Calculated properties

1. YZrZn2, (110) film, slab thickness of about 7 Å, indexed in the ordered cell, Y atoms nearest the surface replaced with Dy: PBEsol E_vac − EF 3.53 eV
2. Ta4Co5 [I4/mmm], (100) surface, 12.0 Å film: PBEsol E_vac − EF 4.10 eV